{"formula": "Zn2Pd2Zr (101) surface", "sg": "P4/mbm", "case": "10.6-Å-thick slab", "xc": "PBEsol", "remark": "doubtful: the cell, or its vacuum, may be too small for this result", "surface energy [J/m2]": 1.72}
{"formula": "Ga5Sc4Ca (101) surface", "sg": "P4/mmm", "case": "9.9-Å-thick slab", "xc": "HSE06", "work function φ [eV]": 3.44}
{"formula": "RuNiGaAl", "sg": "Pmmm", "xc": "SevenNet-l3i5 (machine-learned potential)", "bulk modulus B [GPa]": 178}
{"formula": "Hf2Sc7", "sg": "P-31m", "xc": "HSE06", "C33 [GPa]": 153.5, "C44 [GPa]": 15.44, "Poisson's ratio from the Hill-averaged bulk and shear moduli": 0.315}
{"formula": "Rh3Ir5", "sg": "Cmmm", "case": "Ag substitutional on Rh (next to 10 Ir and 2 Rh), 1 in every 12 substituted", "xc": "r2SCAN+SOC", "density of states within about 0.4 eV of the Fermi energy [states/eV per atom]": 1.061}
{"formula": "MnCs2F2Cl4 (100) surface", "sg": "I4/mmm", "case": "3.4-Å-thick slab", "xc": "r2SCAN", "largest atomic spin magnetic moment [Bohr magnetons]": 2.675}
{"formula": "SnSi6CGe6", "sg": "P1", "case": "neutral vacancy on the Si sublattice (site 3 of 6), 28-atom supercell", "xc": "r2SCAN", "maximum host-atom displacement [Å]": 0.499}
{"formula": "Cu7Ag", "sg": "P2/m", "case": "Au substitutional on Cu (site 5 of 5), 1 in every 28 substituted", "xc": "PBEsol", "ΔE_sub [eV]": -0.13}
{"formula": "ordered TaW0.5Mo0.5", "sg": "Fm-3m", "case": "neutral W on the Ta site, 32-atom supercell, elemental reference states", "xc": "PBEsol", "E_form [eV]": 0.00}
{"formula": "Ir2PdSn4", "sg": "R-3m", "xc": "r2SCAN", "heat of formation [eV atom⁻¹]": -0.32}
{"formula": "LaH2Cl", "sg": "R-3m", "case": "free-standing 2D crystal, 1 ML", "xc": "PET-OMat-S+D3(BJ) (machine-learned potential)", "cleavage energy [J/m2]": 0.28}
{"formula": "Ca2PbBr6", "sg": "P-31m", "xc": "PBEsol", "remark": "without LO-TO splitting", "highest optical phonon frequency at Γ [1/cm]": 203}
{"formula": "Al5PAsSb3 (010) surface", "sg": "Imm2", "case": "4.2-Å-thick slab", "xc": "HSE12", "remark": "doubtful: it includes the strain energy of another functional's geometry", "surface energy [J/m2]": 0.58}
{"formula": "Mn2PbBr6", "sg": "C2/m", "xc": "r2SCAN+D3(BJ)", "average interlayer spacing [Å]": 6.338}
{"formula": "ordered Sn0.5Ge0.5Se", "case": "neutral vacancy on the Ge sublattice (site 1 of 2) in a sheet, 32-atom supercell", "xc": "r2SCAN", "remark": "doubtful", "work function φ [eV]": 4.79}
{"formula": "Ni2Co5Fe", "sg": "I4/mmm", "xc": "MACE-MPA-0 (machine-learned potential)", "mean atomic volume [Å3/atom]": 11.1}